First-principles data

Task: estimate the PET-MAD-S 1.6+D3(BJ) (machine-learned potential) result for CsScZnF$_{6}$ (space group P312, No. 149).
Answer: second-order elastic constant C$_{44}$ 13.85 GPa, isotropic Poisson ratio (VRH) 0.341, polycrystalline longitudinal sound velocity 3.873 km/s, transverse acoustic velocity v$_{T}$ in polycrystalline form 1.901 km/s and elastic Debye temperature θ$_{D}$ 241.0 K

Q: What does MACE-MPA-0 (machine-learned potential) give for Sr$_{3}$Mn$_{2}$FeO$_{9}$ (space group P3m1, No. 156)?
A: The second-order elastic constant C$_{44}$ is 79.87 GPa, the isotropic Poisson ratio (VRH) is 0.243, the polycrystalline longitudinal sound velocity is 6.711 km/s, the transverse acoustic velocity v$_{T}$ in polycrystalline form is 3.908 km/s and the elastic Debye temperature θ$_{D}$ is 566.0 K.

Task: estimate the SevenNet-l3i5 (machine-learned potential) result for PbIrF6 (space group R-3) (remark: doubtful: it relaxed to a cell whose proportions differ from the given one's by over 8%).
Answer: second-order elastic constant C$_{44}$ 13.55 GPa, isotropic Poisson ratio (VRH) 0.221, polycrystalline longitudinal sound velocity 2.056 km/s, transverse acoustic velocity v$_{T}$ in polycrystalline form 1.230 km/s and elastic Debye temperature θ$_{D}$ 153.6 K

Q: What does SevenNet-0 (machine-learned potential) give for K$_{2}$ZrCl$_{4}$Br$_{2}$ (space group I4/m, No. 87)?
A: The second-order elastic constant C$_{44}$ is 3.54 GPa, the isotropic Poisson ratio (VRH) is 0.318, the polycrystalline longitudinal sound velocity is 2.053 km/s, the transverse acoustic velocity v$_{T}$ in polycrystalline form is 1.061 km/s and the elastic Debye temperature θ$_{D}$ is 110.8 K.

Task: estimate the Stillinger-Weber (force field) result for ordered HgS$_{0.5}$Se$_{0.25}$Te$_{0.25}$ (space group P3m1, No. 156).
Answer: second-order elastic constant C$_{44}$ 17.50 GPa, isotropic Poisson ratio (VRH) 0.352, polycrystalline longitudinal sound velocity 3.126 km/s, transverse acoustic velocity v$_{T}$ in polycrystalline form 1.495 km/s and elastic Debye temperature θ$_{D}$ 165.3 K

Q: What does MACE-MPA-0 (machine-learned potential) give for HfCo$_{2}$Ni$_{2}$Ga$_{3}$ (space group P-4m2, No. 115)?
A: The second-order elastic constant C$_{44}$ is 77.26 GPa, the isotropic Poisson ratio (VRH) is 0.356, the polycrystalline longitudinal sound velocity is 4.815 km/s, the transverse acoustic velocity v$_{T}$ in polycrystalline form is 2.275 km/s and the elastic Debye temperature θ$_{D}$ is 323.8 K.

Q: What does vdW-DF2 give for cadmium telluride (space group P6$_{4}$22, No. 181)?
A: The second-order elastic constant C$_{44}$ is 13.04 GPa, the isotropic Poisson ratio (VRH) is 0.318, the polycrystalline longitudinal sound velocity is 2.959 km/s, the transverse acoustic velocity v$_{T}$ in polycrystalline form is 1.530 km/s and the elastic Debye temperature θ$_{D}$ is 154.9 K.
In experiments on CdTe (F-43m), the Poisson's ratio is 0.4 and the longitudinal speed of sound is 3.08 km/s. In experiments on CdTe (cubic, F-43m), the Debye temperature is 160 K. In experiments on CdTe (zincblende, F-43m), the transverse speed of sound is 1.7 km/s (300 K).

Task: estimate the PET-OMAD-S (machine-learned potential) result for Nb$_{5}$WC$_{3}$N$_{3}$ (space group P3m1, No. 156).
Answer: second-order elastic constant C$_{44}$ 148.0 GPa, isotropic Poisson ratio (VRH) 0.260, polycrystalline longitudinal sound velocity 7.474 km/s, transverse acoustic velocity v$_{T}$ in polycrystalline form 4.257 km/s and elastic Debye temperature θ$_{D}$ 636.7 K

Q: What does PET-OMat-S (machine-learned potential) give for LaAgGa (space group P6$_{3}$/mmc, No. 194)?
A: The second-order elastic constant C$_{44}$ is 15.88 GPa, the isotropic Poisson ratio (VRH) is 0.324, the polycrystalline longitudinal sound velocity is 3.433 km/s, the transverse acoustic velocity v$_{T}$ in polycrystalline form is 1.753 km/s and the elastic Debye temperature θ$_{D}$ is 202.2 K.

Q: What does GFN1-xTB (tight binding) give for VNb7 (space group P4/mmm)?
A: The second-order elastic constant C$_{44}$ is 58.78 GPa, the isotropic Poisson ratio (VRH) is 0.347, the polycrystalline longitudinal sound velocity is 4.681 km/s, the transverse acoustic velocity v$_{T}$ in polycrystalline form is 2.265 km/s and the elastic Debye temperature θ$_{D}$ is 291.2 K.

Task: estimate the SevenNet-0 (machine-learned potential) result for Pd$_{4}$MnNi$_{4}$ (space group I4/mmm, No. 139).
Answer: second-order elastic constant C$_{44}$ 77.92 GPa, isotropic Poisson ratio (VRH) 0.366, polycrystalline longitudinal sound velocity 4.564 km/s, transverse acoustic velocity v$_{T}$ in polycrystalline form 2.099 km/s and elastic Debye temperature θ$_{D}$ 298.7 K

Task: estimate the MACE-MPA-0 (machine-learned potential) result for Co$_{2}$NiAg$_{3}$ (space group P3m1, No. 156).
Answer: second-order elastic constant C$_{44}$ 29.87 GPa, isotropic Poisson ratio (VRH) 0.347, polycrystalline longitudinal sound velocity 4.360 km/s, transverse acoustic velocity v$_{T}$ in polycrystalline form 2.109 km/s and elastic Debye temperature θ$_{D}$ 288.2 K

Task: estimate the MACE-MPA-0 (machine-learned potential) result for Fe3CoSi4 (space group R3).
Answer: second-order elastic constant C$_{44}$ 132.0 GPa, isotropic Poisson ratio (VRH) 0.233, polycrystalline longitudinal sound velocity 7.641 km/s, transverse acoustic velocity v$_{T}$ in polycrystalline form 4.510 km/s and elastic Debye temperature θ$_{D}$ 675.9 K

Task: estimate the MACE-MPA-0 (machine-learned potential) result for Al$_{3}$BiTe$_{2}$ (space group I4/mmm, No. 139).
Answer: second-order elastic constant C$_{44}$ 20.84 GPa, isotropic Poisson ratio (VRH) 0.250, polycrystalline longitudinal sound velocity 3.661 km/s, transverse acoustic velocity v$_{T}$ in polycrystalline form 2.113 km/s and elastic Debye temperature θ$_{D}$ 237.2 K

Task: estimate the MACE-MPA-0 (machine-learned potential) result for CoPd$_{7}$Si$_{2}$ (space group I4/mmm, No. 139).
Answer: second-order elastic constant C$_{44}$ 55.83 GPa, isotropic Poisson ratio (VRH) 0.330, polycrystalline longitudinal sound velocity 4.907 km/s, transverse acoustic velocity v$_{T}$ in polycrystalline form 2.473 km/s and elastic Debye temperature θ$_{D}$ 333.1 K

Q: What does MACE-MPA-0 (machine-learned potential) give for AlB$_{7}$P$_{6}$As$_{2}$ (space group P3m1, No. 156)?
A: The second-order elastic constant C$_{44}$ is 45.49 GPa, the isotropic Poisson ratio (VRH) is 0.295, the calculated Vickers hardness (empirical relation) is 8.931 GPa, the polycrystalline longitudinal sound velocity is 7.641 km/s, the transverse acoustic velocity v$_{T}$ in polycrystalline form is 4.121 km/s and the elastic Debye temperature θ$_{D}$ is 581.5 K.